Simulation summary

When the Cs2TiCl4Br2 (110) surface (space group Imm2) (12.0 Å film) is calculated with GGA-PBE, the ionization energy is 6.19 eV.